mBEEF run on Ti₃Te in Pm3̄m, No. 221, (111) slab, 7.1 Å thick layer finished: theoretical Eg = 0.00 eV
DFT-r2SCAN run on HfPtAl in P-62m finished: theoretical Eg = 0.00 eV
DFT-PBEsol run on IrSbAs in P2₁/c, No. 14 finished: theoretical Eg = 0.72 eV [experimental value: IrSbAs (phase not stated): band gap 0.4 eV (ceramic, thermal gap, approximate, from data up to 800 K, resistivity vs temperature)]
DFT-HSE06 run on BeCdHgS₃ in P3m1, No. 156 finished: theoretical Eg = 1.87 eV